First-principles data

formula	space group	case	theory	remark	result
gas-phase dissociative electron attachment e⁻ + V(O)Me → VMe + O⁻	-	-	r2SCAN-D4//ωB97X-D3(BJ)	not checked against measurements	thermochemical threshold energy at 0 K 5.09 eV
unsupported 8-cation-layer Hf₀.₅Zr₀.₅O₂ (001) slab cleaved from the monoclinic P21/c phase	-	Hf planes alternating with Zr planes, H₂O coverage: 2 per 27 Å² cell on each face	HSE06 on r2SCAN+rVV10 geometries	not checked against measurements; sensitive to the arrangement of H	magnitude of the difference between its faces' vacuum levels 0.31 eV; change in ionisation energy from the bare film (from the bulk band edge, mean of both faces) -1.35 eV
bare CoSi2(111), ending in a Si-Co-Si trilayer	-	surface Si atom (bonded to 3 Co and Si, and to Cl and Mo of the adsorbate; 0.1 Å above the adsorbate-free surface's top heavy atom) beside reacted MoCl5 (split into Cl3Mo (on Co and Si), Cl (on Co and Si) and Cl (on Si)), coverage 0.91 per nm²	RPBE ΔSCF on r2SCAN+rVV10 geometries	its lab check passed, but had no case like this; other products may be lower	core-level Si 2p3/2 binding energy (from the Fermi level, calibrated to one measured line) 99.80 eV; core-level Si 2p3/2 binding-energy shift (relative to the substrate's own line) 0.30 eV
non-crystalline SiO₂ carrying 4.1 OH per nm² of surface	-	C atom (in C4H11O2Si; bonded to 3 H and O) of the adsorbed product of the step O-Si(nPr)(OMe)2* + H2O → O-Si(nPr)(OH)(OMe)* + MeOH (earlier: Si(nPr)(OMe)3 binds at O-H and loses OMe as MeOH), surface coverage 0.69 nm⁻²	PBEsol ΔSCF on r2SCAN+rVV10 geometries	not checked against measurements; one small patch, and a learned potential made the glass; the surface is metastable, as it has a lower form; the product may have lower forms	core-level C 1s binding-energy shift (relative to C bonded to 3 H and O in gaseous Si(nPr)(OMe)3) -0.27 eV
Sb_Si in δ-Ni₂Si(100) (Ni termination, depth 0.6 Å)	-	c > a > b cell setting, Sb does not stay on the site when relaxed	rev-vdW-DF2	this method missed its lab check on pure metals	segregation energy (from the like site 3.5 Å deep, negative if this site is favored) -1.86 eV
amorphous InGaZnO4 of low density (4.75 g/cm³)	-	O atom (bonded to 1 In, 1 Ga and 1 Zn; 3.24 Å from the defect) at an O vacancy holding one H (charge -1; as H on metal; the missing O was bonded to 2 In and 1 Ga; nearest metals Ga at 1.8 Å, In at 2.2 Å, Zn at 2.7 Å, Ga at 3.0 Å and In at 3.2 Å)	r²SCAN	not checked against measurements; a learned potential made the glass; it may ionize in a larger cell; metals trap two of the electrons, and in HSE06 such forms are almost never as stable as charge +1; without the cell's charged background, about 0.2 eV higher per unit of positive charge; with the core hole its sign may differ	initial-state O 1s binding-energy shift (relative to its element's mean in the defect-free film) 0.11 eV; initial-state O 1s binding-energy shift (relative to the same atom without the defect) -0.10 eV
SiH₃I on the Ni/Si-terminated NiSi(010) surface (b < a < c setting)	-	-	rev-vdW-DF2	some starts fell apart, so it may be short-lived	shortest bond from adsorbate Si to surface Ni 2.24 Å; shortest bond from adsorbate H to surface Ni 1.60 Å; shortest bond from adsorbate I to surface Si 2.99 Å; longest Si-H bond length within the adsorbate 1.73 Å; Si-I bond length within the adsorbate 2.60 Å
dissociative attachment of a free electron to CHF₂CHF (gas phase, products CHF₂CF⁻ and H)	-	parent molecule: 1,2,2-trifluoroethyl radical	ωB97M-V//ωB97X-D3(BJ)	not checked against measurements	thermochemical threshold energy at 0 K 2.55 eV
clean Co(0001)	-	surface Co atom (bonded to 9 Co, and to Ru of the adsorbate; 0.1 Å below the adsorbate-free surface's top heavy atom) beside the adsorbed product of the step Ru(dmbd)(CO)3 → Ru(dmbd)(CO)2* + CO* (dmbd = 2,3-dimethylbutadiene), surface coverage 1.19 nm⁻²	PBEsol ΔSCF on r2SCAN+rVV10 geometries	its lab check passed, but had no case like this; the product may have lower forms; about the mean of a spin-split line	core-level Co 2p3/2 binding-energy shift (relative to the substrate's own line) -0.05 eV
AlCl3 adsorbed on bare Ti(0001)	-	coverage 0.84 per nm², intact	r2SCAN+rVV10	may include a change of the slab's magnetic state; the slab's magnetism is unchecked; the slab's magnetism is probably much exaggerated; at best metastable, as a reacted form is lower in r2SCAN+rVV10	work function change on adsorption 0.30 eV; magnitude of the adsorbate's Hirshfeld spin moment 0.17 μB
O vacancy close to the o-Hf₀.₅Zr₀.₅O₂(100)/a-SiO₂ heterointerface	-	interface 2, depth 2.1 Å into a-SiO₂, 2 silicon neighbors	TASK	one site in one model; one charge is only metastable; the same calculation in HSE06 missed its lab check	transition level above valence band of orthorhombic Hf0.5Zr0.5O2 (+1/0) -0.02 eV
m-HfO₂	-	P-on-Hf substitution (P_Hf), total magnetic moment 1 μB for q = 0 and 0 μB for q = -1	DD-r2SCAN + one-dimensional multiphonon theory with HSE06 coupling	one charge is never the lowest (negative U); such values missed their lab check badly, and real capture can be far faster	direct multiphonon capture cross-section at 300 K (electron capture at charge 0) 1.6e-20 cm²
free pair of neutral chlorine and selenium atoms	-	lowest electronic state identified	scalar-relativistic r2SCAN	-	highest occupied orbital energy (1.8 Å apart) -5.11 eV; highest occupied orbital energy (2 Å apart) -5.60 eV
dissociation AlH(acac)* → AlH* + acac* on the Al/Co-terminated CoAl(110) surface	-	acac: acetylacetonate	optB88-vdW//rev-vdW-DF2	the same calculation in rev-vdW-DF2 missed its lab check; a much lower path may exist; an earlier saddle may be higher	activation barrier from the adsorbed reactant 1.98 eV
gaseous Ir(NMe2)	-	name: (dimethylamido)iridium	ωB97M-V//ωB97X-D3(BJ)	-	Ir 5d share of the extra electron's orbital in the relaxed anion 71 %; Ir 6s share of the extra electron's orbital in the relaxed anion 11 %; N 2p share of the extra electron's orbital in the relaxed anion 9 %; share of the extra electron's orbital in the relaxed anion that lies outside the free atoms' occupied shells 4 %; root-mean-square radius of the extra electron's orbital in the relaxed anion 1.6 Å
self-trapped holes (a peroxide at charge +2) in amorphous In-Ga-Zn oxide (In:Ga:Zn = 2:3:1)	-	on atoms within a few Å of an O site at the top of the valence band, originally bonded to Zn at 1.92 Å, Zn at 1.94 Å, In at 2.02 Å, Fermi level at the conduction band minimum, against the perfect film	DD-PBE0	a learned potential made the glass; not checked against measurements, and a related check on crystals missed; one site in one model	formation energy (charge +2) 4.73 eV
Nb	-	Nb-vacancy-assisted migration of Nb-site W, path: the lowest for long-range travel	GGA-PBEsol	a rival form or path lies close; an unconfirmed saddle; this method missed its lab check	migration volume (positive if pressure raises the barrier) -0.2 Å³
MFM capacitor at V = 0 (film: Pca21 ZrO₂ (001), both electrodes: Ag (111))	-	single-domain film of 8 cation layers, sharp interfaces, fcc Ag electrodes strained to the film lattice, P relative to cubic fluorite	PBEsol with a finer k-mesh on r2SCAN+rVV10 geometries	the same calculation in HSE06 missed its lab check; the electrode is strained by up to 5.3%	electron barrier (interface that the polarization points away from) 1.84 eV; electron barrier (interface that the polarization points toward) 1.68 eV; hole barrier (interface that the polarization points away from) 2.07 eV; hole barrier (interface that the polarization points toward) 2.23 eV
otherwise H-covered Si(001)-2×1	-	reaction Ge2H6(g) → Ge2H5* + H* (dissociative adsorption) at neighbouring atoms of two dimers in one row (bare Si and bare Si), 2.36 nm² cell	rev-vdW-DF2//r2SCAN+rVV10	not checked against measurements	adsorption energy before reaction (negative if bound) -0.45 eV; reaction energy (from the separated reactants to the product) -2.72 eV
fluorine substituting for oxygen in amorphous indium gallium zinc oxide (In:Ga:Zn = 1:1:4)	-	oxygen position formerly bound to one gallium (1.82 Å) and two zinc atoms (1.90, 1.94 Å)	HSE06 (relaxed in HSE06)	a learned potential made the glass; not checked against measurements; one site in one model	transition level below conduction band (+1/-1) -0.35 eV
GaAs (gallium arsenide)	F-43m, cubic	ordered alloy with germanium at a site fraction x = 1/8 on the gallium sublattice, neutral Ga₇GeAs₈ supercell, space group F-43m, uniaxial tension along [111], all other stress components relaxed	r²SCAN	-	true tensile stress (at 15% tensile strain) 11.5 GPa; true tensile stress (at 16.7% tensile strain) 11.7 GPa; true tensile stress (at 17.5% tensile strain) 11.6 GPa; true tensile stress (at 18.8% tensile strain) 11.4 GPa; true tensile stress (at 20% tensile strain) 10.9 GPa
intermetallic CuAl₂	I4/mcm, tetragonal	freestanding 1.84 nm (110) film, ordered nitrogen adsorption at 4.9 atoms/nm² on the upper face of a slab of 17 atomic planes, each side ending in Al initially 1.35 Å from the Al plane beneath	r²SCAN	not checked against measurements	adsorption energy per N atom (against ½ N2, negative if bound, without zero-point energy) -0.95 eV
gas-phase EI fragmentation VOCl + e⁻ → [VCl]⁺ + O + 2e⁻	-	-	B2GP-PLYP-D3(BJ)//ωB97X-D3(BJ)	not checked against measurements	thermochemical threshold energy at 0 K 14.05 eV
amorphous In-Ga-Zn-O (In:Ga:Zn = 1:1:2)	-	O atom (bonded to 2 In, 1 Ga and 1 Zn; 3.25 Å from the defect) at an O vacancy (charge 0; the missing O was bonded to 1 In, 1 Ga and 2 Zn; nearest metals Zn at 1.6 Å, In at 1.9 Å, Zn at 2.3 Å, Ga at 2.5 Å and Zn at 3.2 Å)	r²SCAN	not checked against measurements; a learned potential made the glass; it may ionize in a larger cell; includes a lasting rearrangement of the glass; with the core hole its sign may differ	initial-state O 1s binding-energy shift (relative to its element's mean in the defect-free film) -0.51 eV; initial-state O 1s binding-energy shift (relative to the same atom without the defect) 0.09 eV
gaseous BMe2(OtBu)	-	name: (tert-butoxy)dimethylborane	ωB97M-V without VV10//ωB97X-D3(BJ)	-	dipole moment 1.49 D
direct dissociation of CF* to adsorbed C and adsorbed F over Ir(211)	-	-	RPBE//rev-vdW-DF2	not checked against measurements	reaction energy (each species adsorbed separately) -0.08 eV
GaP (gallium phosphide)	-	O-on-P substitution (O_P)	DD-RSH-CAM	this method missed its lab check on levels	zero phonon line (hole capture at charge 0) 1.42 eV; relaxation energy (hole capture at charge 0) 0.38 eV; mean phonon energy (hole capture at charge 0) 20 meV; lower bound on the Huang Rhys factor (hole capture at charge 0) 19.2; classical barrier to nonradiative capture (hole capture at charge 0) 0.72 eV; emission peak if radiative (hole capture at charge 0) 1.04 eV
SrNiGe₂ (strontium nickel germanide)	Cmcm, orthorhombic	structure optimized with r2SCAN, axes chosen so that b > a > c	LAK	-	ballistic conductance per area (across the (001) plane) 0.661 ×10¹⁵ S/m²; ballistic conductance per area (across the (100) plane) 0.540 ×10¹⁵ S/m²; ballistic conductance per area (across the (010) plane) 0.376 ×10¹⁵ S/m²; ballistic conductance per area (across the (110) plane) 0.536 ×10¹⁵ S/m²; ballistic conductance per area (across the (101) plane) 0.595 ×10¹⁵ S/m²; ballistic conductance per area (across the (011) plane) 0.650 ×10¹⁵ S/m²
the gas-phase dissociative ionization e⁻ + Mg(allyl)2 → Mg(allyl)⁺ + allyl + 2 e⁻	-	-	r2SCAN-D4//ωB97X-D3(BJ)	not checked against measurements	thermochemical threshold energy at 0 K 8.78 eV
electron-impact ion-pair formation from gas-phase CF₃CH₂OH giving CF₃CHOH⁺ and H⁻	-	parent molecule: 2,2,2-trifluoroethanol	PBE0-D3(BJ)//ωB97X-D3(BJ)	not checked against measurements	thermochemical threshold energy at 0 K 11.60 eV
gaseous RuO2Br2⁻	-	doublet, anion of: dibromodioxoruthenium	ωB97X-D3(BJ)	-	Hirshfeld charge on the Ru atom 0.51 e; Hirshfeld charge on each O atom -0.42 e; Hirshfeld charge on each Br atom -0.34 e; Hirshfeld spin population on the Ru atom 0.46; lowest Hirshfeld spin population on one O atom 0.28; highest Hirshfeld spin population on one O atom 0.31
amorphous Ta2O5 with 4.7 OH per nm²	-	trimethoxy(propyl)silane adsorbed, 1.27 nm² cell, gas at 10 Pa	transition-state theory on ωB97M-V//r2SCAN+rVV10	not checked against measurements; one patch of a glass that a learned potential made; the slab has a lower form	log10 of the equilibrium fractional coverage by the intact molecule, ignoring reactions (250 °C) -1.7